Computed values

Task: estimate the DFT-r2SCAN result for tetragonal Y₂MgHf (P4/mmm).
Answer: electric field gradient Vzz at Y -3.40 ×10²¹ V/m², Y quadrupolar asymmetry parameter ηQ 0.00, electric field gradient Vzz at Mg -0.33 ×10²¹ V/m², Mg quadrupolar asymmetry parameter ηQ 0.00, absolute value of eQV_zz/h at the magnesium nucleus 1.59 MHz and frequency of the uppermost Mg NQR line 0.476 MHz

Task: estimate the r2SCAN+rVV10 result for trigonal Ge₅As₂Te₈ (P-3m1).
Answer: electric field gradient Vzz at As -1.01 ×10²¹ V/m², absolute value of eQV_zz/h at the arsenic nucleus 7.60 MHz and frequency of the uppermost As NQR line 3.80 MHz

Task: estimate the DFT-r2SCAN result for WCo4Ni15 (P4/mmm).
Answer: electric field gradient Vzz at W 0.10 ×10²¹ V/m²

Q: What does DFT-r2SCAN give for hexagonal Y₃PdPt₂In₃ (P-62m)?
A: The electric field gradient Vzz at Pt is 40.8 ×10²¹ V/m² and the Pt quadrupolar asymmetry parameter ηQ is 0.00.

Q: What does DFT-r2SCAN give for orthorhombic UPt (Cmcm)?
A: The electric field gradient Vzz at Pt is 12.9 ×10²¹ V/m² and the Pt quadrupolar asymmetry parameter ηQ is 0.05.

Q: What does DFT-r2SCAN give for tetragonal Ti₃Ir₂Ga (P4/mmm)?
A: The electric field gradient Vzz at Ir is 7.20 ×10²¹ V/m², the Ir quadrupolar asymmetry parameter ηQ is 0.00, the absolute value of eQV_zz/h at the iridium nucleus is 142 MHz and the frequency of the uppermost Ir NQR line is 71.0 MHz.

Q: What does r2SCAN+rVV10 give for trigonal La₂PdPtSb₂ (P3m1)?
A: The electric field gradient Vzz at Pt is 34.4 ×10²¹ V/m² and the Pt quadrupolar asymmetry parameter ηQ is 0.00.

Task: estimate the DFT-r2SCAN result for orthorhombic PtAgZn₂ (Pmmm).
Answer: electric field gradient Vzz at Pt -14.6 ×10²¹ V/m² and Pt quadrupolar asymmetry parameter ηQ 0.73

Q: What does DFT-r2SCAN give for Pd8Au2Te (C2/m)?
A: The electric field gradient Vzz at Au is -0.47 ×10²¹ V/m², the Au quadrupolar asymmetry parameter ηQ is 0.47, the absolute value of eQV_zz/h at the gold nucleus is 6.24 MHz and the frequency of the uppermost Au NQR line is 3.24 MHz.

Task: estimate the r2SCAN+rVV10 result for orthorhombic K₂HgBr₂Cl₂ (Pbam).
Answer: electric field gradient Vzz at Hg -17.4 ×10²¹ V/m² and Hg quadrupolar asymmetry parameter ηQ 0.28

Q: What does DFT-r2SCAN give for tetragonal SrPdPtSn₂ (P4/nmm)?
A: The electric field gradient Vzz at Pt is 6.15 ×10²¹ V/m² and the Pt quadrupolar asymmetry parameter ηQ is 0.00.

Task: estimate the DFT-r2SCAN result for V4Rh3Ir2 (C2/m).
Answer: electric field gradient Vzz at Ir 8.13 ×10²¹ V/m², Ir quadrupolar asymmetry parameter ηQ 0.76, absolute value of eQV_zz/h at the iridium nucleus 160 MHz and frequency of the uppermost Ir NQR line 87.6 MHz

Q: What does DFT-r2SCAN give for cubic Ba₂Sr₆RhPt (Fm-3m)?
A: The electric field gradient Vzz at Ba is 0.00 ×10²¹ V/m², the electric field gradient Vzz at Sr is -8.51 ×10²¹ V/m², the Sr quadrupolar asymmetry parameter ηQ is 0.00, the absolute value of eQV_zz/h at the strontium nucleus is 62.8 MHz, the frequency of the uppermost Sr NQR line is 10.5 MHz and the electric field gradient Vzz at Rh is 0.00 ×10²¹ V/m².

Task: estimate the DFT-r2SCAN result for NbIr5Al4 (P4/mmm).
Answer: electric field gradient Vzz at Nb 0.52 ×10²¹ V/m², absolute value of eQV_zz/h at the niobium nucleus 4.00 MHz and frequency of the uppermost Nb NQR line 0.666 MHz

Q: What does DFT-r2SCAN give for trigonal Rh₇Pt₂ (P-31m)?
A: The electric field gradient Vzz at Pt is 1.18 ×10²¹ V/m² and the Pt quadrupolar asymmetry parameter ηQ is 0.00.

Q: What does DFT-r2SCAN give for Sr6PtAg2 (P21/c)?
A: The electric field gradient Vzz at Pt is -3.43 ×10²¹ V/m² and the Pt quadrupolar asymmetry parameter ηQ is 0.80.

Task: estimate the DFT-r2SCAN result for orthorhombic Mn₅Ir (Cmmm).
Answer: electric field gradient Vzz at Ir -6.61 ×10²¹ V/m², Ir quadrupolar asymmetry parameter ηQ 0.17, absolute value of eQV_zz/h at the iridium nucleus 130 MHz and frequency of the uppermost Ir NQR line 65.5 MHz

Q: What does DFT-r2SCAN give for monoclinic Na₄CuAuP₂ (C2/m)?
A: The electric field gradient Vzz at Au is -55.2 ×10²¹ V/m², the Au quadrupolar asymmetry parameter ηQ is 0.33, the absolute value of eQV_zz/h at the gold nucleus is 730 MHz and the frequency of the uppermost Au NQR line is 372 MHz.

Task: estimate the DFT-r2SCAN result for tetragonal SrIr₂Ga₂B (P4/mmm).
Answer: electric field gradient Vzz at Ir 21.8 ×10²¹ V/m² and Ir quadrupolar asymmetry parameter ηQ 0.05

Task: estimate the DFT-r2SCAN result for Ba4MgGa3 (Pmm2).
Answer: electric field gradient Vzz at Mg -2.49 ×10²¹ V/m², Mg quadrupolar asymmetry parameter ηQ 0.17, absolute value of eQV_zz/h at the magnesium nucleus 12.0 MHz and frequency of the uppermost Mg NQR line 3.57 MHz

Q: What does DFT-r2SCAN give for tetragonal HfTa₂Ir₉ (P4/mmm)?
A: The electric field gradient Vzz at Hf is 2.49 ×10²¹ V/m², the absolute value of eQV_zz/h at the hafnium nucleus is 203 MHz and the frequency of the uppermost Hf NQR line is 43.4 MHz.

Q: What does DFT-r2SCAN give for monoclinic RuOsSb₄ (P2/m)?
A: The electric field gradient Vzz at Os is 34.7 ×10²¹ V/m² and the Os quadrupolar asymmetry parameter ηQ is 0.64.

Task: estimate the r2SCAN+rVV10 result for monoclinic RhIrSb₆ (C2/m).
Answer: electric field gradient Vzz at Ir -3.49 ×10²¹ V/m², Ir quadrupolar asymmetry parameter ηQ 0.07, absolute value of eQV_zz/h at the iridium nucleus 68.9 MHz and frequency of the uppermost Ir NQR line 34.5 MHz

Q: What does DFT-r2SCAN give for Y3Mg3PtCuAg (P-6)?
A: The electric field gradient Vzz at Pt is 27.5 ×10²¹ V/m² and the Pt quadrupolar asymmetry parameter ηQ is 0.00.

Q: What does DFT-r2SCAN give for tetragonal HfNiPt (P4/nmm)?
A: The electric field gradient Vzz at Hf is -1.84 ×10²¹ V/m², the absolute value of eQV_zz/h at the hafnium nucleus is 150 MHz and the frequency of the uppermost Hf NQR line is 32.2 MHz.

Task: estimate the DFT-r2SCAN result for Au2Zn2Bi (I4/mmm).
Answer: electric field gradient Vzz at Au -17.8 ×10²¹ V/m², Au quadrupolar asymmetry parameter ηQ 0.00, absolute value of eQV_zz/h at the gold nucleus 235 MHz and frequency of the uppermost Au NQR line 118 MHz

Q: What does DFT-r2SCAN give for rhombohedral Rb₂CoTe₃O₁₂ (R-3m)?
A: The electric field gradient Vzz at Rb is 1.13 ×10²¹ V/m², the Rb quadrupolar asymmetry parameter ηQ is 0.08, the absolute value of eQV_zz/h at the rubidium nucleus is 3.65 MHz, the frequency of the uppermost Rb NQR line is 1.83 MHz, the electric field gradient Vzz at Co is -11.2 ×10²¹ V/m² and the Co quadrupolar asymmetry parameter ηQ is 0.12.

Q: What does r2SCAN+rVV10 give for monoclinic Ba₃Sr₂Ir (C2/c)?
A: The electric field gradient Vzz at Sr is -4.39 ×10²¹ V/m², the Sr quadrupolar asymmetry parameter ηQ is 0.31, the absolute value of eQV_zz/h at the strontium nucleus is 32.4 MHz, the frequency of the uppermost Sr NQR line is 5.36 MHz, the electric field gradient Vzz at Ir is 10.5 ×10²¹ V/m² and the Ir quadrupolar asymmetry parameter ηQ is 0.74.

Q: What does DFT-r2SCAN give for tetragonal Mn₂IrSi (I-4m2)?
A: The electric field gradient Vzz at Ir is 9.72 ×10²¹ V/m², the Ir quadrupolar asymmetry parameter ηQ is 0.40, the absolute value of eQV_zz/h at the iridium nucleus is 192 MHz and the frequency of the uppermost Ir NQR line is 98.4 MHz.

Q: What does DFT-r2SCAN give for SrMg3Pt (P21/m)?
A: The electric field gradient Vzz at Pt is 16.3 ×10²¹ V/m² and the Pt quadrupolar asymmetry parameter ηQ is 0.57.

Task: estimate the DFT-r2SCAN result for 6H-Ba₃LuIr₂O₉.
Answer: electric field gradient Vzz at Ir 32.0 ×10²¹ V/m² and Ir quadrupolar asymmetry parameter ηQ 0.00

Task: estimate the r2SCAN+rVV10 result for orthorhombic BaAu₂SnTe₄ (I222).
Answer: electric field gradient Vzz at Au -37.1 ×10²¹ V/m² and Au quadrupolar asymmetry parameter ηQ 0.17